When the point defect Zn_Al[0] in hexagonal Ag₃Zn₃Al (P6₃/m) (28-site supercell, all Δμ = 0 relative to the elemental phases) is calculated with r²SCAN+SOC (remark: doubtful: it includes the strain energy of another functional's geometry), the formation energy is 0.01 eV.
When the point defect Al_As[0] (site 2 of 3) in monoclinic Al₆PAs₅ (Cm) (36-site supercell, all Δμ = 0 relative to the elemental phases) is calculated with rSCAN (remark: doubtful: it includes the strain energy of another functional's geometry), the formation energy is 4.22 eV.
We ran r²SCAN on the point defect V_P[0] (site 2 of 2) in monoclinic In₈N₃P₂As₃ (Pm) (32-site supercell, all Δμ = 0 relative to the elemental phases) (remark: doubtful) and found that its formation energy is 1.52 eV.
When the point defect In_P[0] (site 4 of 6) in monoclinic In₇GaP₆As₂ (Pm) (32-site supercell, all Δμ = 0 relative to the elemental phases) is calculated with r²SCAN+D3(BJ) (remark: doubtful), the formation energy is 2.39 eV.
We ran mBEEF on the point defect V_Te[0] (site 2 of 2) in triclinic Y₆Sb₂AsTe₃ (P1̄) (36-site supercell, all Δμ = 0 relative to the elemental phases) (remark: doubtful: it includes the strain energy of another functional's geometry) and found that its formation energy is 3.79 eV.
We ran r²SCAN on a neutral Se vacancy (site 3 of 3) in La4CSe3 (P2/c) (32-atom cell, from the pure elements) and found that its formation energy is 4.99 eV.
When the point defect P_Mn[0] in tetragonal MnNi₅P (P4/mmm) (28-site supercell, all Δμ = 0 relative to the elemental phases) is calculated with LDA (remark: doubtful: it includes the strain energy of another functional's geometry), the formation energy is -1.12 eV.
We ran PBEsol on the point defect V_Mg[0] in rhombohedral CaMg₃Bi₃ (R3̄) (28-site supercell, all Δμ = 0 relative to the elemental phases) and found that its formation energy is 1.36 eV.
When the point defect V_As[0] in monoclinic MoPAs (C2/m) (36-site supercell, all Δμ = 0 relative to the elemental phases) is calculated with r²SCAN, the formation energy is 1.90 eV.
We ran PBEsol on a neutral Zn vacancy (site 1 of 4) in HgZn2S2Se (P3m1) (36-atom cell, from the pure elements) and found that its formation energy is 2.97 eV.
We ran r²SCAN on the point defect V_Au[0] (next to 4 Bi, 3 In and 1 Sb) in monoclinic Au₄In₄Bi₃Sb (Cm) (36-site supercell, all Δμ = 0 relative to the elemental phases) (remark: doubtful: it includes the strain energy of another functional's geometry) and found that its formation energy is 0.33 eV.
We ran PET-OMat-S (machine-learned potential) on the point defect V_Au[0] in cubic AuCu₄Sn (F4̄3m) (24-site supercell, all Δμ = 0 relative to the elemental phases) and found that its formation energy is 0.90 eV.
When the point defect V_O[0] (site 1 of 3) in orthorhombic MgO (magnesium oxide) (Ibam) (Mg-rich limit, 48-atom supercell) is calculated with PBEsol, the formation energy is 0.95 eV.
When the point defect Ga_P[0] (site 6 of 8) in monoclinic In₄Ga₃AlP₈ (Pm) (32-site supercell, all Δμ = 0 relative to the elemental phases) is calculated with PET-OMat-S (machine-learned potential), the formation energy is 2.51 eV.
When the point defect V_Zr[0] in hexagonal ZrCuSn (P6₃mc) (36-site supercell, all Δμ = 0 relative to the elemental phases) is calculated with PBEsol, the formation energy is 1.62 eV.
When the point defect V_Nb[0] (next to 8 Nb) in cubic Nb₃Mo (Fm3̄m) (Mo-rich limit, 32-atom supercell) is calculated with HSE06 (remark: doubtful: it includes the strain energy of another functional's geometry), the formation energy is 2.45 eV.
We ran r²SCAN on the point defect V_Ge[0] (site 4 of 11) in orthorhombic ordered Sn₀.₀₆₂₅Ge₀.₉₃₇₅ (Amm2) (Sn-rich limit, 32-atom supercell) (remark: doubtful) and found that its formation energy is 2.66 eV.
When the point defect Sc_Pt[0] (site 2 of 2) in tetragonal ScPt₂Zn (I4̄m2) (36-site supercell, all Δμ = 0 relative to the elemental phases) is calculated with PBEsol, the formation energy is 0.69 eV.
When the point defect Clᵢ[0] in haydeeite (MgH₆Cu₃O₆Cl₂) (36-site supercell, all Δμ = 0 relative to the elemental phases) is calculated with PET-OMat-S (machine-learned potential), the formation energy is 0.13 eV.
When the point defect Nb_Ni[0] in cubic NbCo₄Ni (F4̄3m) (24-site supercell, all Δμ = 0 relative to the elemental phases) is calculated with MACE-MPA-0 (machine-learned potential), the formation energy is -0.58 eV.
When the point defect V_Nb[0] (site 2 of 4) in monoclinic TaNb₄TiC₃ (Cm) (36-site supercell, all Δμ = 0 relative to the elemental phases) is calculated with PBEsol, the formation energy is 5.12 eV.
When the point defect Au_Ca[0] in cubic ordered Ba₀.₅Ca₀.₅Au (Fm3̄m) (32-site supercell, all Δμ = 0 relative to the elemental phases) is calculated with PBEsol, the formation energy is 0.95 eV.
We ran r²SCAN on the point defect Zn_Se[0] (next to 1 Cd and 3 Mg) in triclinic Mg₂CdZn₂Se₅ (P1) (30-site supercell, all Δμ = 0 relative to the elemental phases) and found that its formation energy is 5.43 eV.
When the point defect Sᵢ[0] in rhombohedral InGaZnO₄ (IGZO) (R3m) (28-site supercell, all Δμ = 0 relative to the elemental phases) is calculated with r²SCAN, the formation energy is 4.26 eV.
We ran PBEsol on the point defect V_Y[0] (3-fold site) in rhombohedral Y₈GaTe₄S₃ (R3̄m) (32-site supercell, all Δμ = 0 relative to the elemental phases) and found that its formation energy is 1.85 eV.
When the point defect V_Au[0] in tetragonal Nb₂Ru₂Au (P4/mbm) (30-site supercell, all Δμ = 0 relative to the elemental phases) is calculated with PET-OMat-S (machine-learned potential), the formation energy is 2.13 eV.
When the point defect V_Cu[0] (site 4 of 5) in orthorhombic SrZrCu₁₀ (Pmmm) (24-site supercell, all Δμ = 0 relative to the elemental phases) is calculated with HSE06 (remark: doubtful: it includes the strain energy of another functional's geometry), the formation energy is 0.72 eV.
We ran MACE-MPA-0 (machine-learned potential) on the point defect Cr_Hf[0] in cubic ordered Hf₀.₅Ti₀.₅Cr₂ (F4̄3m) (24-site supercell, all Δμ = 0 relative to the elemental phases) and found that its formation energy is 1.18 eV.
When neutral vanadium on the Zr site in rhombohedral Zr₂VCo₃ (R3̄m) (24-site supercell, all Δμ = 0 relative to the elemental phases) is calculated with LDA (remark: doubtful: it includes the strain energy of another functional's geometry), the formation energy is 1.15 eV.
We ran PBEsol on a neutral Ta vacancy in TaNb6In (Pm-3) (32-atom cell, from the pure elements) and found that its formation energy is 3.51 eV.
We ran PBEsol on the point defect Snᵢ[0] in orthorhombic Sr₃Zn₂Sn₂ (Immm) (35-site supercell, all Δμ = 0 relative to the elemental phases) (remark: doubtful: a reported test of magnetic order or of stability may not show what is said of it) and found that its formation energy is 0.18 eV.
When the point defect Liᵢ[0] in trigonal Sn₃Br₂I₄ (P3̄m1) (36-site supercell, all Δμ = 0 relative to the elemental phases) is calculated with PBEsol (remark: doubtful: it includes the strain energy of another functional's geometry), the formation energy is -0.47 eV.